First-principles data

Within DFT-PBEsol, Ca₃MgAg₅La₃ in Imm2 is found to have an average bond length from Ag to its 8 closest atoms of 3.218 angstrom.